First-principles data

formula; space group; system; theory; remark; result
SrCF; C2/m; -3% biaxial strain in the (001) plane; HSE06 hybrid DFT; -; volume 17.3 Å³ per atom
LiGaSnSe4 (lithium gallium tin selenide); Aem2; -; DFT-LDA; doubtful: it includes the strain energy of another functional's geometry; energy relative to the I-4 order 43.01 meV/atom
Cu2In2S3Te; C2; -; MACE-MPA-0+D3(BJ) (machine-learned potential); -; bulk modulus 63 GPa
Tm3PbSi; Pm-3m; -; DFT (PBEsol); -; net moment 0.89 μB per atom
Pb3Ni2Se5 (lead nickel selenide); Cmmm; -; r²SCAN+rVV10; -; energy of formation -0.28 eV per atom
SrPbW2Se8 (strontium lead tungsten selenide); I-4; -; PET-MAD-S 1.6 (machine-learned potential); without LO-TO splitting; top optical phonon 311 cm⁻¹
Sc6MoO12; R-3; -; r2SCAN meta-GGA; doubtful; mean electron mass 4.55 electron masses
Ba6AlBiSb (barium aluminum bismuth antimonide); P-6; -; r2SCAN meta-GGA; -; "lattice constant a 9.205 Å; lattice constant c 5.372 Å; density 4.978 g/cm³; mean distance to the nearest neighbour 3.607 Å"
ScMnCl5; C2/c; -; HSE06 hybrid DFT; doubtful; mean electron mass 2.10 electron masses
Cr4FeIr4 intermetallic; Imm2; -; DFT (PBEsol); -; energy of formation -0.06 eV per atom
W2As3; C2/m; -; DFT (PBEsol); -; density of states within about 0.2 eV of the Fermi level 0.373 states/eV per atom
ZrMoN2 (zirconium molybdenum nitride); P3m1; -; DFT (PBEsol); -; volume 10.8 Å³ per atom
Y3CoAl3Si2; P-62m; -; rVV10; without LO-TO splitting; top optical phonon 329 cm⁻¹
CaSbAsO6; P312; -; r2SCAN meta-GGA; doubtful: two programs disagree under PBEsol; hole mass (harmonic mean over directions) 3.573 m_e
HfTi2PdNi3P4; Pm; (001) in-plane biaxial strain of +2%; optB88-vdW; -; calculated band gap 0.00 eV
Zr4Se3Te5; -; sheet; DFT (PBEsol); doubtful; work function 4.91 eV
Ta2Pd3Au4; C2/m; -; HSE06 hybrid DFT; -; energy of formation -0.30 eV per atom
Ca2InSbO6; R3; -; r2SCAN meta-GGA; -; "elastic constant C13 97.32 GPa; elastic constant C33 175.2 GPa; elastic constant C44 70.69 GPa; Poisson's ratio (Hill average) 0.299; longitudinal speed of sound in a polycrystal 6.698 km/s; transverse speed of sound in a polycrystal 3.585 km/s"
Hg2Cd4S3Se3; P3m1; -; HSE06 hybrid DFT; -; "density 5.974 g/cm³; mean distance to the nearest neighbour 2.588 Å; lattice constant a 4.265 Å; lattice constant c 20.89 Å; mean distance from the Cd site to its 4 nearest neighbours 2.613 Å"
AuPd3 intermetallic; Cmmm; at a pressure of 3 GPa; DFT (PBEsol); -; volume 14.9 Å³ per atom
VRu3O8 (vanadium ruthenium oxide); C2/m; at a pressure of 5 GPa; GFN1-xTB (tight binding); -; volume 9.8 Å³ per atom
SrMnO3 (strontium manganese oxide); R-3c; -; WC; not the ground state; net moment 0.60 μB per atom
Mg2Al intermetallic; C2/c; -; HSE06 hybrid DFT; -; density of states within about 0.2 eV of the Fermi level 0.378 states/eV per atom
monoclinic CaGe2O5; -; ε_biax = +2.4% in the (100) plane, all other strains zero; rigid-ion Morse (force field); -; "energy relative to the unstrained cell 15.02 meV/atom; mean in-plane stress, positive in tension 7.989 GPa"